First-principles data

* NiRu₂ [P3̄m1, No. 164]: vdW-DF-cx density of states within about 0.2 eV of the Fermi level 1.432 states/eV per atom, mean Fermi velocity 3.590 10⁵ m/s
* Co2SiO4 [Fd-3m], +1.6% biaxial strain in the (110) plane: PBEsol net moment 0.86 μB/atom